Computed values

a-InGaZnO$_4$ obtained at a quenching rate of 270 K ps⁻¹, Zn atom (neighbours O at 1.88, 1.92, 1.98 and 2.11 Å; nearest metal Zn at 3.00 Å), defect-free, quenched sample 7 / r2SCAN ΔSCF (remark: not checked against measurements; a learned potential made the glass) / Zn 2p BE shift vs. mean Zn BE of the defect-free film 0.00 eV
the aqueous half-reaction [PtCl2(OH)3(H2O)]⁻ + 2 H⁺ + 2 e⁻ ⇌ [PtCl2(OH)(H2O)]⁻ + 2 H2O / ωB97M-V/C-PCM//B3LYP-D4 with no outer waters (remark: the same calculation in ωB97M-V/SMD missed its lab check) / E⁰ vs. standard hydrogen electrode 1.19 V
clean (001) surface of C54-type TiSi$_2$, reaction RuCpEt(CO)2 → C9H9O2Ru* + H* (by C-H scission; RuCpEt(CO)2 = dicarbonyl(cyclopentadienyl)(ethyl)ruthenium), 1.57 nm² cell, gas at 10 Pa / transition-state theory on r2SCAN+rVV10 (remark: this method missed its lab check on sticking probabilities; the product is barely a minimum; the slab has a lower form; with estimated vibrations) / log10(k$_{rev}$/s⁻¹) at 250 °C 12.9
Br⁻ formation from gaseous PCl$_2$Br by electron-induced ion-pair dissociation, leaving PCl$_2$⁺ / CCSD(T)//ωB97X-D3(BJ) (remark: not checked against measurements) / thermodynamic energy threshold E$_{thr}$ at 0 K 7.89 eV
post-reactive complex for MoF$_5$ + Al(CH$_3$)$_2$Cl → MoClF$_4$ + Al(CH$_3$)$_2$F (ligand exchange, gas phase), doublet / ωB97X-D3(BJ) (ωB97X-V for some structures) / S − S(separated reactants) at 298 K and 1 bar -194.7 J/(mol K)
HfZrO$_4$ [P2$_1$], carbon dopant on a zirconium site (CZr), an ordered alloy / r2SCAN with HSE06 band edges + a polaron self-interaction correction / zero-phonon transition energy for electron capture by the q = +1 defect 4.72 eV / Franck–Condon shift for electron capture at charge +1 1.17 eV / ⟨ħω⟩ (e⁻ capture, initial q = +1) 58 meV / lower bound on the Huang–Rhys factor S for electron capture in charge state +1 20.3 / classical CC-diagram barrier to nonradiative electron trapping by a defect of charge +1 2.69 eV / full width at half maximum of the emission band at 300 K for electron capture at charge +1 0.68 eV
Mo(110)-(2×1) with 0.5 ML of O in threefold hollow sites, surface Mo atom (bonded to O and 10 Mo, and to C of the adsorbate; 1.0 Å below the adsorbate-free surface's top heavy atom) beside reacted ZnEt2 (split into C2H5Zn (on Mo) and C2H5 (on Mo)), coverage 0.89 per nm² / PBEsol ΔSCF on r2SCAN+rVV10 geometries (remark: its lab check passed, but had no case like this; other products may be lower) / binding energy E$_b$ of the molybdenum 3d5/2 level with respect to the Fermi energy after calibration to one experimental line 228.09 eV / ΔE$_B$(Mo 3d5/2) relative to the substrate line 0.20 eV
amorphous gallium zinc oxide with an atomic Ga:Zn ratio of 1:1, O atom (bonded to 2 Ga and 1 Zn; 2.74 Å from the defect) at an O vacancy (charge 0; the missing O was bonded to 2 Ga and 2 Zn; nearest metals Zn at 1.7 Å, Ga at 1.8 Å, Ga at 1.8 Å, Zn at 2.6 Å and Zn at 3.1 Å) / HSE06 on r2SCAN geometries (remark: such values missed their lab check; a learned potential made the glass; the sign means little, as η is near 1) / ¹⁷O C_Q -4.54 MHz
Rh(C5H7O2)3 adsorbed on H-modified Rh(111) (5.1 H adatoms per nm²), 1.57 nm² cell, acac: acetylacetonate / optB88-vdW//rev-vdW-DF2 (remark: the same calculation in rev-vdW-DF2 missed its lab check on clean surfaces) / adsorbate binding energy (negative = attractive) -2.42 eV / ΔE$_{ads}$ relative to the clean surface (positive = weaker adsorption) 0.10 eV
single K atom on free-standing graphene with a one-ring six-atom hole / RPBE on r2SCAN+rVV10 geometries (remark: not checked against measurements; leaving the opening costs more) / activation energy for penetration of the sheet from the site where it lands 0.19 eV
interfacial Re at coincident Mo(110)/Ru(0001), one solute atom per 1.05 nm², matched at 15:16 surface cells, rotated by 24.7°, Ru strained by 3% and 0.9% / DFT (PBEsol) (remark: not checked against measurements; an idealized interface, with no sites tried inside the Ru) / E$_{seg}$ at the most favorable segregation site, relative to a substitutional site in bulk Mo (negative if bound) -0.12 eV
bare Ru(0001), reaction F* + SiF3* → SiF4 (ligand's removal by a reducing agent's fragment; following SiF4 → SiF3* + F*; the grafted Si is bonded to three Ru of the surface), 1.01 nm² cell / rev-vdW-DF2//r2SCAN+rVV10 (remark: not checked against measurements) / overall reaction energy, products separated 0.15 eV / reaction energy with products still adsorbed 0.19 eV / desorption energy of the volatile product -0.04 eV
Al(CH3)2Cp adsorbed on Al/Rh-terminated RhAl(110) / detailed balance with unit sticking on r2SCAN+rVV10//rev-vdW-DF2 (remark: the same calculation in rev-vdW-DF2 missed its lab check on binding energies) / log10 of the thermal desorption rate constant k$_{des}$ in s⁻¹ at 200 °C -9.3 / log10 of the thermal desorption rate constant k$_{des}$ in s⁻¹ at 300 °C -4.1 / log10 of the thermal desorption rate constant k$_{des}$ in s⁻¹ at 400 °C -0.5
dried amorphous SiO$_2$ surface with strained, exposed Si and a free OH density of 1.4 nm⁻², C atom (in C4H12NSi; bonded to 2 H, N and C; one of 2 alike) of reacted SiH2(NEt2)2 (split into C4H12NSi (on O) and C4H10N (on Si)), coverage 0.69 per nm² / r2SCAN ΔSCF on r2SCAN+rVV10 geometries (remark: its lab check passed, but had no case like this; one small patch, and a learned potential made the glass; the surface is metastable, as it has a lower form; other products may be lower) / BE(C 1s) relative to E$_{vac}$ of the surface prior to adsorption (single-line experimental calibration) 291.39 eV
O$_2$/graphene (one molecule, free-standing sheet, one C6 ring missing, 6 rim C replaced by O), at the transition state for passing through / HSE06-D3(BJ) on r2SCAN+rVV10 geometries / magnetic moment from the integrated net spin density 2 μ_B
hydroxylated bixbyite In$_2$O$_3$(111), with 3.4 bridging OH per nm², after replacing 1.1 OH per nm² by Cl, reaction OH(surface) + HCl(g) → Cl(surface) + H2O(g), 1.78 nm² cell / r2SCAN+rVV10 (remark: not checked against measurements) / coverage-averaged reaction energy, 0 → this coverage -1.03 eV / incremental reaction energy, averaged from 0.6 per nm² up to this coverage -1.02 eV